DFT results

NaLi2NiBe2Ga4As4 [R-3m]
functional: GGA-PBEsol
net magnetization: 0.00 μB/atom

MnAlAsSe [Pmm2]
functional: r²SCAN
net magnetization: 0.00 μB/atom

Fe3Ni [P4/mmm]
functional: r²SCAN
net magnetization: 2.26 μB/atom

SrBiTi2O6 [Fm-3m]
functional: r²SCAN
remark: the magnetic order is undecided
net magnetization: 0.03 μB/atom

La2MgGeO6 [R-3]
functional: HSE
net magnetization: 0.00 μB/atom

Pb4MgSeS4 [I4/m]
functional: r2SCAN+rVV10
net magnetization: 0.00 μB/atom

Pd2AgHg [Pmmm]
functional: r²SCAN
net magnetization: 0.00 μB/atom

ScIn2S4 [P1]
functional: r2SCAN+rVV10
net magnetization: 0.00 μB/atom